Calculated properties

Task: estimate the LAK on r²SCAN geometries result for an O atom (bonded to 1 In, 1 Ga and 2 Zn at 1.92 to 2.19 Å) in amorphous multicomponent oxide with In, Ga and Zn cations in a mole ratio of 1:2:1 (defect-free, quenched sample 6) (remark: such values missed their lab check; a learned potential made the glass).
Answer: quadrupole coupling C_Q of ¹⁷O -1.78 MHz

Task: estimate the PBEsol ΔSCF on r²SCAN geometries result for Ir_i in zinc-blende GaAs (charge -1, atom: As with 3 Ga at 2.43 Å, 2.2 Å from the defect) (remark: such values missed their lab check; one k-point can split like atoms by about 0.3 eV).
Answer: core-level As 3d binding-energy shift (relative to the perfect crystal) -0.70 eV

Task: estimate the HISS result for interstitial O in amorphous In-Ga-Zn-O with an In:Ga:Zn atomic ratio of 1:3:6 (at a site where it rests at charge 0 as a peroxide ion, with O bonded to Zn at 1.92 Å, Zn at 1.95 Å, Zn at 2.24 Å, and O bonded to Zn at 1.98 Å, Zn at 2.10 Å, Fermi level at the conduction band minimum, against ½O2) (remark: a learned potential made the glass; not checked against measurements, and a related check on crystals missed; one site in one model; includes a lasting rearrangement of the glass).
Answer: formation energy (charge -2) -2.54 eV

Task: estimate the r2SCAN result for decohesion at a (01-12) layer of scandium atoms substituting for aluminum in Al2O3 (R-3c, rhombohedral) (corundum-type structure, 2.05 Sc per nm² or 1 per 2 primitive cells of the plane, neutral cell, cut between atomic planes 1.35 Å apart, with O outermost on both sides, with Sc on the relaxed surface after cleaving) (remark: may depend on the slab's thickness; may be a surface state).
Answer: depth of the highest filled level below the vacuum level (of the face with Sc) 5.67 eV

Q: What does r²SCAN-D4//ωB97X-D3(BJ) give for the ion-pair process e⁻ + BCl2(NiPr2)(g) → BCl2⁻(g) + NiPr2⁺(g, rearranged) + e⁻ (remark: not checked against measurements)?
A: The thermochemical threshold energy at 0 K is 8.44 eV.

Q: What does HSE06 give for a C_O-Vac_O pair in monoclinic Ga2O3 (on the O site with 3 Ga neighbours at a mean 1.91 Å and the O site with 4 Ga neighbours at a mean 2.01 Å, net spin 0 μB at charge 0 and 1 μB at charge -1) (remark: one charge is never the lowest (negative U); such energies were too low in their lab check)?
A: The vertical photoionization energy (electron release from charge -1) is 2.04 eV.

Task: estimate the r²SCAN with HSE06 band edges result for Co_Ta in B-Ta2O5 (remark: such peaks were too low in GaN; this method missed its lab check on levels).
Answer: emission peak if radiative (hole capture at charge -3) 1.99 eV

Task: estimate the LAK on r²SCAN geometries result for an O atom (bonded to 2 Ga and 2 Zn; to 2 Ga and 1 Zn without the defect; 2.33 Å from the defect) at an O vacancy holding one H (charge +1; as H on metal; the missing O was bonded to 1 Ga and 3 Zn; nearest metals Ga at 1.8 Å, Zn at 2.0 Å, Zn at 2.5 Å, Zn at 2.7 Å and Ga at 3.2 Å) in amorphous Ga-Zn oxide (Ga:Zn = 1:5) (remark: such values missed their lab check; a learned potential made the glass).
Answer: quadrupole coupling C_Q of ¹⁷O -3.56 MHz

Task: estimate the rev-vdW-DF2 result for the band of the antisymmetric Si-N stretch of N bonded to Hf and two Si (one mode per cell) at the reacting site before the step N-HfCl2(NH2)* + NH3 → N-HfCl(NH2)2* + HCl (earlier: HfCl4 binds at N-H and loses Cl as HCl, then NH3 replaces the grafted group's Cl with NH2, releasing HCl) on β-Si3N4(0001) surface terminated with 6.0 NH2 and 6.0 NH per nm² (1.5 nm² cell).
Answer: mean length of the stretching bonds 1.706 Å

Q: What does PBEsol at r²SCAN's lattice give for a C_O-La_Zr pair in ordered Hf0.5Zr0.5O2 (Pc, monoclinic) (polar orthorhombic phase, Hf and Zr in alternate (001) planes, charge +1, at a 4-fold site of O, C1 symmetry) (remark: the structure may be metastable in r2SCAN)?
A: The mean distance from C to 2 O neighbours (for the defect's C) is 1.491 Å.

Q: What does PBEsol ΔSCF on HSE06 geometries give for an added Cl atom (bonded to 1 Hf at 2.47 Å and 1 Zr at 2.52 Å with an angle of 103°; 0.1 Å into the amorphous SiO2 from the interface) at an O vacancy with added Cl (charge -1; 0.1 Å into the amorphous SiO2 from the interface) in a stack of o-Hf0.5Zr0.5O2(100) on a-SiO2 (remark: atoms' shifts narrowly missed their lab check; one small model of the interface; the alloy is an ordered stand-in; includes a wider rearrangement of the stack; atoms move off their sites)?
A: The core-level Cl 2p3/2 binding energy (from the valence band maximum of orthorhombic Hf0.5Zr0.5O2, calibrated to one measured line) is 196.33 eV.

Q: What does HSE06 on r²SCAN geometries give for an In atom (neighbours O at 2.14, 2.14, 2.19, 2.20 and 2.39 Å; H at 1.78 Å; nearest metal In at 2.97 Å; 1.78 Å from the defect) at interstitial H (charge -1; as H on metal; nearest metals In at 1.8 Å, In at 1.9 Å, In at 2.9 Å, In at 3.0 Å and Ga at 3.7 Å) in amorphous indium gallium oxide with an atomic In:Ga ratio of 2:1 (remark: such values missed their lab check, which had only other elements; a learned potential made the glass; usually not the lowest form at this charge)?
A: The quadrupole coupling C_Q of ¹¹⁵In is -92 MHz and the field-gradient asymmetry η is 0.56.

Q: What does r²SCAN on r²SCAN+rVV10 geometries give for a C atom (in C6H18N3Sn; bonded to 3 H and N; one of 6 alike) of the adsorbed product of the step N-H* + Sn(NMe2)4 → N-Sn(NMe2)3* + HNMe2 on NH2-terminated α-cristobalite SiO2(101) (4.9 NH2/nm²) (coverage 0.61 per nm²) (remark: one of several forms of this termination; the surface is metastable, as it has a lower form; the product may have lower forms)?
A: The Bader charge of C (ground state) is 0.39 e, the Bader charge of C (with the core hole, counting its charge) is -0.76 e, the adsorbate's gain of Bader electrons with the core hole (which overstates the charge transfer) is 0.09 and the range of the initial-state C 1s shifts over the like atoms (highest less lowest) is 0.26 eV.

Task: estimate the PBEsol result for the noncentrosymmetric orthorhombic Pca2₁ polymorph of Hf0.5Zr0.5O2 ((011) film at -1% biaxial strain, one quasi-random Hf16Zr16O64 cell, lowest unconstrained path found for polarization reversal in 32 formula units) (remark: not checked against measurements).
Answer: switching barrier 32.0 meV per formula unit

Task: estimate the HSE06 on r²SCAN geometries result for an O atom (bonded to 4 Zn; 3.04 Å from the defect) at an O vacancy (charge +2; the missing O was bonded to 1 In and 3 Zn; nearest metals Zn at 2.2 Å, In at 2.3 Å, Zn at 2.3 Å, Zn at 2.5 Å and Zn at 3.3 Å) in amorphous indium zinc oxide with an atomic In:Zn ratio of 1:5 (remark: such values missed their lab check; a learned potential made the glass).
Answer: quadrupole coupling C_Q of ¹⁷O 2.46 MHz

Task: estimate the HSE06//r²SCAN+rVV10 result for the removal of one surface atom as GeCl2(g) on HCl-covered Ge(111):H (one H atop each top-layer Ge atom, 2.4 adsorbed HCl per nm²) (1.25 nm² cell) (remark: not checked against measurements; a rebuilt layer, which a real surface needn't reach; an upper bound).
Answer: removal energy (at the easiest site found, with any ligands taken from the surface) 2.62 eV

Task: estimate the rev-vdW-DF2//r²SCAN+rVV10 result for the reaction H* → H(g) (desorption of a radical) at a surface Al atom on otherwise bare AlSb(110) (a neighbouring Sb bears nothing, 1.61 nm² cell) (remark: not checked against measurements).
Answer: desorption energy 1.97 eV

Q: What does r²SCAN+rVV10 give for an orthorhombic (Pca2_1) ZrO2(111) ferroelectric capacitor with Ru(0001) electrodes at zero bias (6 cation planes thick, hcp Ru strained to fit the film, abrupt single-domain model, polarization counted from cubic fluorite, with 1/2 N added for each outermost cation at its top interface, polarized away from the top interface) (remark: not checked against measurements)?
A: The out-of-plane polarization in the film's middle as a share of the bulk's is 99 %.

Q: What does r2SCAN give for interstitial hydrogen in amorphous SnO2 (156-atom sample no. 2, Fermi level at the conduction band minimum, against ½H2) (remark: a learned potential made the glass; not checked against measurements)?
A: The formation energy at the most stable site (charge +1) is -2.02 eV and the formation energy at the most stable site (charge -1, counting only the hydride at -1) is 0.81 eV.

Task: estimate the RPBE result for LiTaO3 (R3c, rhombohedral) (LiNbO3-type structure, in biaxial tension in (11-20), equal strains in the plane, free along its normal) (remark: the structure may change to another form before the highest stress; past the first instability in r2SCAN).
Answer: mean in-plane true stress (at 14% biaxial strain) 11.0 GPa

Task: estimate the ωB97M-V//r²SCAN+rVV10 with a CCSD(T) cluster correction result for the reaction SnH4(g) + H* → SnH3* + H2(g) (exchange with a surface group; the two bonds swap partners) at a surface Sn atom next to Ge on Ge(001)-2x1:H (2.56 nm² cell) (remark: not checked against measurements).
Answer: adsorption energy before reaction (negative if bound) -0.31 eV, reaction energy (from the separated reactants to the separated products) -0.83 eV, reaction energy (from the separated reactants to the adsorbed products, before desorption) -0.89 eV and desorption energy of the gaseous product 0.06 eV

Q: What does harmonic transition-state theory on optB88-vdW//rev-vdW-DF2 give for the reaction Al(EtCp)* → Al* + (EtCp)* on Al-terminated NiAl(100) (remark: the same calculation in rev-vdW-DF2 missed its lab check on barriers; the barrier may be far too high, as the path may not begin at the reactant's lowest pose)?
A: The log10 of the backward rate constant in s⁻¹ (300 °C, per site at unit coverages) is -0.5 and the log10 of the reaction probability per collision from the gas (300 °C) is 0.0.

Task: estimate the ωB97X-D3(BJ) result for the gas-phase acac-for-silyl exchange Ni(acac)2 + SiH2Cl2 → Ni(SiHCl2)(acac) + Hacac (Hacac: acetylacetone (enol), acac: acetylacetonate) (remark: a ground state's spin is unsure; an atom bridges the metal and another atom in the product).
Answer: reaction entropy at 298 K and 1 bar 0.8 J/(mol K) and zero-point contribution to the reaction enthalpy 8.1 kJ/mol

Task: estimate the r²SCAN+rVV10 result for a surface Si atom (bonded to H and 3 Si, and to Cu of the adsorbate; level with the adsorbate-free surface's top heavy atom) beside the adsorbed product of the step Si-H* + Cu(hfac)2 → Si-Cu(hfac)* + Hhfac on Si(100)-(2×1) with two H atoms per dimer, one at each end (coverage 0.85 per nm²) (remark: the product may have lower forms).
Answer: bond length Si-H 1.50 Å, shortest bond length Si-Si 2.35 Å, longest bond length Si-Si 2.40 Å and bond length Si-Cu (to the adsorbate) 2.64 Å